First-principles data

Calculations on O vacancy with 2 added H atoms near the amorphous Al2O3/amorphous SiO2 interface (z = 1.2 Å into amorphous Al2O3, with z = 0 at interface 1) with HISS (remark: one site in one model; a nearby site is lower; a lower state of another sort isn't counted; not checked against measurements) yield a binding energy against dissociation into 2 free H atoms (positive = bound), with charge 0 conserved of 5.77 eV and a binding energy of 2 H relative to free atoms (positive = bound), with the Fermi level at the conduction band minimum of amorphous Al2O3 of 5.77 eV.
With HSE, we obtain for O vacancy with 2 added H atoms near the amorphous Al2O3/amorphous InGa3Zn2O8 interface (z = 4.9 Å into amorphous InGa3Zn2O8, with z = 0 at interface 1) (remark: one site in one model; a lower structure may be missing; the passivant doesn't stay bonded at the defect; not checked against measurements) a binding energy against dissociation into 2 free H atoms (positive = bound), with charge +2 conserved of 5.38 eV.
With HSE, we obtain for an O vacancy with 2 added H near the a-SiO2/a-InGaZnO4 interface (model 2) (z = 1.3 Å into amorphous InGaZnO4, with z = 0 at interface 2) (remark: one site in one model; a lower structure may be missing; the passivant doesn't stay bonded at the defect; an unsure charge correction; not checked against measurements) a binding energy of 2 H relative to free atoms (positive = bound), with the Fermi level at the valence band maximum of amorphous InGaZnO4 of 10.42 eV and an energy released on binding 2 free H atoms, for EF at mid-gap of amorphous InGaZnO4 of 7.79 eV.
Calculations on O vacancy with 2 added H atoms near the amorphous Al2O3/amorphous InGaZnO4 interface (z = 0.2 Å into amorphous InGaZnO4, with z = 0 at interface 1) with HISS (remark: one site in one model; a lower structure may be missing; not checked against measurements) yield a binding energy against dissociation into 2 free H atoms (positive = bound), with charge +2 conserved of 5.41 eV.
With HSE, we obtain for an O vacancy with added 2 H near the interface of amorphous HfO2 on amorphous InGaZnO4 (2.4 Å into the amorphous InGaZnO4 from interface 1) (remark: one site in one model; includes a wider rearrangement of the stack; a lower structure may be missing; the passivant doesn't stay bonded at the defect; not checked against measurements) a binding energy of 2 H relative to free atoms (positive = bound), with the Fermi level at the valence band maximum of amorphous InGaZnO4 of 11.04 eV, an energy released on binding 2 free H atoms, for EF at mid-gap of amorphous InGaZnO4 of 8.41 eV and a binding energy of 2 H relative to free atoms (positive = bound), with the Fermi level at the conduction band minimum of amorphous InGaZnO4 of 5.79 eV.
Calculations on O vacancy with 2 added H atoms near the amorphous HfO2/amorphous InGaZn4O7 interface (z = 1.8 Å into amorphous InGaZn4O7, with z = 0 at interface 1) with HISS (remark: one site in one model; not checked against measurements) yield a binding energy against dissociation into 2 free H atoms (positive = bound), with charge 0 conserved of 4.76 eV.
With HISS, we obtain for O vacancy with 2 added H atoms near the amorphous Al2O3/amorphous InGaZn4O7 interface (z = 0.2 Å into amorphous Al2O3, with z = 0 at interface 1) (remark: one site in one model; a nearby site is lower; a lower state of another sort isn't counted; a lower structure may be missing; its depth differs with its charge; not checked against measurements) a binding energy against dissociation into 2 free H atoms (positive = bound), with charge +2 conserved of 5.99 eV.
With r²SCAN, we obtain for a V_O–2H complex near the a-Al2O3/bixbyite In2O3(001) interface (z = 5.2 Å into amorphous Al2O3, with z = 0 at interface 1) (remark: one site in one model; not checked against measurements) a binding energy against dissociation into 2 free H atoms (positive = bound), with charge 0 conserved of 5.53 eV.